When Sb on Si's site next to interstitial O in diamond cubic Si [Fd-3m] (charge +1, atom: Sb with 4 Si at 2.54 to 2.56 Å and 1 O at 3.26 Å, part of the defect) is calculated with PBEsol ΔSCF on r²SCAN geometries (remark: such values missed their lab check, which had only other elements; one k-point can split like atoms by about 0.3 eV), the core-level Sb 3d binding-energy shift (relative to Sb on Si's site at charge +1) is -0.10 eV.